Calculated properties

Silicon substituting for aluminum (Si_Al) in AlScO3 perovskite was studied in r2SCAN with HSE06 band edges (remark: further charges may be stable), where its emission width at 300 K (hole capture at charge 0) equals 0.63 eV.
Cr on Zr's site in CsKZrS3 (C2/c) was studied in r2SCAN+rVV10 with HSE06 band edges (remark: further charges may be stable), where its emission width at 300 K (hole capture at charge -1) equals 0.46 eV.
Carbon substituting for oxygen (C_O) in ZrO2 (Pca21, no. 29) (Wyckoff position 4a (0.13, 0.43, 0.36)) was studied in r2SCAN with HSE06 band edges (remark: further charges may be stable), where its emission width at 300 K (electron capture at charge +3) equals 0.70 eV.
Silver substituting for mercury (Ag_Hg) in alpha-HgS was studied in r2SCAN+rVV10 with HSE06 band edges, where its emission width at 300 K (electron capture at charge 0) equals 0.30 eV.
Within r2SCAN with HSE06 band edges, nickel substituting for zirconium (Ni_Zr) in Ba6SrZrB6O18 (R-3, no. 148) (remark: further charges may be stable) is found to have an emission width at 300 K (electron capture at charge -1) of 0.71 eV.
Br on Te's site in pyrite-type MgTe2 (Pa-3) was studied in r2SCAN+rVV10 with HSE06 band edges, where its emission width at 300 K (hole capture at charge -1) equals 0.30 eV.
Aluminum substituting for lithium (Al_Li) in ferroelectric NbLiO3 was studied in r2SCAN with HSE06 band edges (remark: further charges may be stable), where its emission width at 300 K (hole capture at charge +1) equals 0.63 eV.
Nitrogen substituting for oxygen (N_O) in SnTiO4 (Cm, no. 8) (Wyckoff position 2a (0.79, 0, 0.45)) was studied in r2SCAN with HSE06 band edges, where its emission width at 300 K (electron capture at charge 0) equals 0.69 eV.